HSE06 run on Cd6S2Se3Te(10-10) surface (space group No. 157), film thickness 19.3 Å finished: surface energy = 0.3 J/m²
HSE06 run on La2FeCoSn2N2 (space group No. 115) finished: calculated band gap = 0.0 eV
r2SCAN run on MnFe3Co(010) surface (space group No. 44), film thickness 3.5 Å finished: density of states within about 0.2 eV of the Fermi level = 0.636 states/eV per atom, spin polarisation near the Fermi level = -59.76 %
r2SCAN run on CdSn5Te6 (space group C2/m) finished: mean distance from Te to its 6 nearest neighbours = 3.161 Å